| Crystal | Space group | System | Theory | Remark | Surface energy [J/m²] |
|---|---|---|---|---|---|
| θ-TaN | P-6m2 | (11-20) surface, 8.8 Å film | PBEsol | - | 3.5 |
| Mo₂Ti (010) surface | No. 69 | 11.4 Å film | r2SCAN+rVV10 | doubtful: it includes the strain energy of another functional's geometry | 2.8 |
| anti-CdI2-type OTi₂ (112̄0) surface | No. 164 | 6.0 Å film | LDA | doubtful: it includes the strain energy of another functional's geometry | 2.5 |
| Ni5Ag2 | C2/m | (100) surface, 15.3 Å film | PBE | - | 1.6 |
| MnP-type PW (100) surface | No. 62 | 11.5 Å film | PET-OMat-S (machine-learned potential) | - | 2.1 |
| Au₂CuSn₃ (101̄0) surface | No. 164 | 7.4 Å film | r2SCAN | doubtful: it includes the strain energy of another functional's geometry | 0.7 |
| B2 IrY (110) surface | No. 221 | 19.1 Å film | SevenNet-0 (machine-learned potential) | - | 1.1 |
| Al₆Co (010) surface | No. 71 | 7.5 Å film | MEAM (force field) | - | 1.1 |